Compound & Symmetry & Case & Functional & Result & lab value \\
\hline
SiO2 & Ibam & (100) surface & DFT (r2SCAN) & ionization potential (IP) 6.84 eV & SiO2 (amorphous): ionisation energy = 9.4 eV \\
alpha-AlPO$_{4}$(01$\bar{1}$2) surface & - & - & HSE06, as a correction to r2SCAN+rVV10 & HSE06 depth of the valence band maximum below the vacuum level 9.13 eV; electron affinity χ calculated with HSE06 1.30 eV & - \\
monoclinic TaOI$_{3}$(001) surface & P2$_{1}$/m, no. 11 & - & r2SCAN+rVV10 & surface energy 0.12 J/m^2 & - \\
monoclinic Sc$_{3}$CO$_{2}$ & C2/m, no. 12 & - & DFT (PBEsol) & heat of formation -2.42 eV per atom & - \\
cubic Al$_{3}$CdLiAs$_{4}$ & P$\bar{4}$3m, no. 215 & - & DD-r2SCANH with spin-orbit coupling & excess of the smallest direct bandgap over the fundamental bandgap at the DD-r2SCANH level 0.00 eV & - \\
monoclinic CoFeSi$_{2}$(410) surface & P2$_{1}$, no. 4 & - & DFT (r2SCAN) & surface energy 2.22 J/m^2 & - \\
tetragonal Zn$_{8}$CuNi$_{9}$RbTe$_{2}$ & I$\bar{4}$m2, no. 119 & - & DFT (r2SCAN) & cell volume per atom 14.8 A^3/atom & - \\
orthorhombic Be$_{6}$Ni$_{5}$(114) surface & Immm, no. 71 & no spin & DFT (r2SCAN) & WF 4.67 eV & - \\
tetragonal Ga$_{5}$Zn$_{3}$Ba$_{2}$ & P$\bar{4}$m2, no. 115 & - & r2SCAN+rVV10 & bulk modulus B 55 GPa & - \\
V4Pt2C3 & P-3m1 & - & DFT (r2SCAN) & magnetization M 0.00 μ_B/atom & - \\
tetragonal Zr$_{2}$HfS(001) surface & P4$_{2}$/n, no. 86 & - & DFT (r2SCAN) & surface energy 1.58 J/m^2 & - \\
monoclinic NiLi$_{2}$O$_{3}$ & C2/c, no. 15 & - & r2SCAN+U & heat of formation -1.60 eV per atom & - \\
monoclinic Nb$_{4}$SnTi$_{7}$O$_{26}$ & P2/m, no. 10 & - & hybrid DFT (HSE06) & calculated energy gap 3.84 eV & - \\
trigonal Hf$_{5}$Hg$_{4}$N$_{4}$ & P$\bar{3}$m1, no. 164 & - & DFT (r2SCAN) & cell volume per atom 16.2 A^3/atom & - \\
cubic OsHfBa$_{2}$O$_{6}$ & Fm$\bar{3}$m, no. 225 & - & DFT (r2SCAN) & bulk modulus B 185 GPa & - \\
trigonal Sn$_{2}$HgCa$_{3}$As$_{2}$Se$_{2}$ & P$\bar{3}$m1, no. 164 & - & r2SCAN+rVV10 & magnetization M 0.00 μ_B/atom & - \\